DFT results

LaAuSn [F-43m] was studied in r2SCAN, where its density equals 8.93 g/cm³, its energy above competing phases equals -77 meV/atom and its cohesive energy equals 4.49 eV/atom.
Within HSE06, TcLaNa2O6 [No. 4] is found to have a theoretical band gap of 2.58 eV.
Within r2SCAN+rVV10, from the optical spectrum, SrCuPF [P4/nmm] is found to have a plasma energy of the free electrons of 2.41 eV.
Within r2SCAN, Ti3O4 [No. 62] is found to have a theoretical band gap of 0.09 eV.
Within G₀W₀@r2SCAN, with spin-orbit coupling where it matters, averaged at 300 K, over all directions, Cd2HgSeS2 [No. 36] is found to have a mean hole mass by G0W0 of 1.00 mₑ.
Within r2SCAN, Bi3Pt3O11 [Pn-3] is found to have a density of 11.07 g/cm³, an energy above competing phases of -41 meV/atom, a cohesive energy of 4.24 eV/atom and a states at Fermi level of 0.35 per eV per atom.
As2Te2Se [P21/c] (temperature: 300) was studied in r2SCAN+rVV10, where its lattice thermal conductivity along c at 300 K by the Boltzmann equation in r2SCAN equals 1.09 W/(m K).
Within r2SCAN, molybdenum trioxide [No. 148] (temperature: 300) is found to have a lattice thermal conductivity in its best direction at 300 K by the Boltzmann equation in r2SCAN of 4.26 W/(m K), a mean lattice thermal conductivity with one isotope of each element at 300 K by the Boltzmann equation in r2SCAN of 4.23 W/(m K), a share of the heat-carrying phonons' scattering that is by four-phonon collisions at 300 K by the Boltzmann equation in r2SCAN of 7.9 %, a free path beyond which half of the heat is carried at 300 K by the Boltzmann equation in r2SCAN of 14.1 nm, a lattice thermal conductivity along a at 300 K by the Boltzmann equation in r2SCAN of 4.18 W/(m K) and a lattice thermal conductivity along b at 300 K by the Boltzmann equation in r2SCAN of 4.18 W/(m K).
Within r2SCAN, trirutile VTa2O6 is found to have an energy of formation of -2.97 eV/atom.
V6PtBa10O24 [No. 147] was studied in r2SCAN+U, where its net moment equals 0.00 μB/atom.
Mg2Al2Ta2O9 [P-3c1] (temperature: 300) was studied in r2SCAN, where its lattice thermal conductivity along c at 300 K by the Boltzmann equation in r2SCAN equals 8.20 W/(m K).
Within r2SCAN, Nb19Ge5 [No. 10] is found to have a volume of 17.2 Å³/atom.
Within G₀W₀@r2SCAN, HgBiBa2O6 [No. 225] is found to have a narrowing of the bands at the Fermi level by G0W0 from r2SCAN of -17 %, an occupied bandwidth by G0W0 from r2SCAN of 7.08 eV and a quasiparticle weight Z at the Fermi level by G0W0 from r2SCAN of 0.62.
Co2CaO4 [No. 11] was studied in r2SCAN, where its density equals 4.94 g/cm³, its energy above competing phases equals -38 meV/atom and its cohesive energy equals 5.22 eV/atom.
Within r2SCAN+rVV10, AlSiP [No. 156] is found to have a bulk modulus of 93 GPa.
Within r2SCAN, the Zn15Li2Na2(11-20) surface [No. 166] is found to have a surface energy of 0.86 J/m2.